DFT results

With LAK on r2SCAN geometries, we obtain for a Zn atom (bonded to 4 O; 2.64 Å from the defect) at interstitial H (charge -1; as a hydroxyl; nearest metals Zn at 2.6 Å, Zn at 2.7 Å, In at 2.7 Å, In at 2.9 Å and Zn at 3.4 Å) in am-InGaZnO4 (remark: such values missed their lab check; a learned potential made the glass; it may ionize in a larger cell; metals trap two of the electrons, and in HSE06 such forms are almost never as stable as charge +1) a ⁶⁷Zn quadrupolar coupling constant C_Q of -19.7 MHz. Calculations on a Zn atom (bonded to 4 O; 3.93 Å from the defect) at an O vacancy holding one H (charge -1; as H on metal; the missing O was bonded to 4 Zn; nearest metals Zn at 1.5 Å, Zn at 1.7 Å, In at 2.1 Å, Zn at 2.7 Å and Zn at 3.3 Å) in amorphous 1:1:4 indium-gallium-zinc oxide with LAK on r2SCAN geometries (remark: such values missed their lab check; a learned potential made the glass; it may ionize in a larger cell; metals trap two of the electrons, and in HSE06 such forms are almost never as stable as charge +1) yield a ⁶⁷Zn quadrupolar coupling constant C_Q of 17.1 MHz. With r²SCAN, we obtain for a Zn atom (bonded to 4 O at 1.97 to 2.06 Å) in amorphous 5:1:3 indium-gallium-zinc oxide (defect-free, quenched sample 3) (remark: such values missed their lab check; a learned potential made the glass) a ⁶⁷Zn quadrupolar coupling constant C_Q of 11.2 MHz and a quadrupolar asymmetry parameter η_Q of 0.49. Calculations on a Zn atom (bonded to 3 O; to 4 O without the defect; 2.58 Å from the defect) at an O vacancy holding two H (charge +2; as one H on metal and a hydroxyl; the missing O was bonded to 2 In and 2 Zn; nearest metals Zn at 1.9 Å, In at 2.2 Å, In at 2.2 Å, Zn at 2.6 Å and Zn at 3.5 Å) in amorphous 2:1:1 indium-gallium-zinc oxide with HSE06 on r2SCAN geometries (remark: such values missed their lab check; a learned potential made the glass) yield a ⁶⁷Zn quadrupolar coupling constant C_Q of 58.1 MHz. With LAK on r2SCAN geometries, we obtain for a Zn atom (bonded to 4 O; 3.81 Å from the defect) at an O vacancy holding one H (charge -1; as H on metal; the missing O was bonded to 4 In; nearest metals In at 1.7 Å, In at 2.2 Å, In at 2.3 Å, In at 2.6 Å and In at 3.7 Å) in amorphous 5:1:6 indium-gallium-zinc oxide (remark: such values missed their lab check; a learned potential made the glass; it may ionize in a larger cell; metals trap two of the electrons, and in HSE06 such forms are almost never as stable as charge +1) a ⁶⁷Zn quadrupolar coupling constant C_Q of -20.0 MHz. Calculations on a Zn atom (bonded to 5 O; to 4 O without the defect; 3.83 Å from the defect) at an O vacancy holding one H (charge -1; as H on metal; the missing O was bonded to 4 Zn; nearest metals Zn at 1.3 Å, Zn at 1.7 Å, Zn at 1.7 Å, Zn at 2.8 Å and In at 3.3 Å) in amorphous indium zinc oxide with an atomic In:Zn ratio of 1:3 with HSE06 on r2SCAN geometries (remark: such values missed their lab check; a learned potential made the glass; it may ionize in a larger cell; metals trap two of the electrons, and in HSE06 such forms are almost never as stable as charge +1; includes a lasting rearrangement of the glass) yield a ⁶⁷Zn quadrupolar coupling constant C_Q of -11.1 MHz. With HSE06 on r2SCAN geometries, we obtain for a Zn atom (bonded to 4 O; 3.94 Å from the defect) at interstitial H (charge +1; as a hydroxyl; nearest metals Ga at 2.4 Å, In at 2.6 Å, In at 2.6 Å, Zn at 2.7 Å and Zn at 2.9 Å) in amorphous 1:3:6 indium-gallium-zinc oxide (remark: such values missed their lab check; a learned potential made the glass) a ⁶⁷Zn quadrupolar coupling constant C_Q of 16.2 MHz. With LAK on r2SCAN geometries, we obtain for a Zn atom (neighbours O at 1.93, 1.96 and 2.11 Å; H at 1.71 Å; nearest metal Zn at 2.84 Å; 1.71 Å from the defect) at an O vacancy holding one H (charge +1; as H on metal; the missing O was bonded to 4 Zn; nearest metals Zn at 1.8 Å, Zn at 2.0 Å, Zn at 2.5 Å, Zn at 3.0 Å and Ga at 3.0 Å) in amorphous gallium zinc oxide with an atomic Ga:Zn ratio of 1:2 (remark: such values missed their lab check; a learned potential made the glass; the sign means little, as η is near 1) a ⁶⁷Zn quadrupolar coupling constant C_Q of 20.5 MHz and a quadrupolar asymmetry parameter η_Q of 0.88.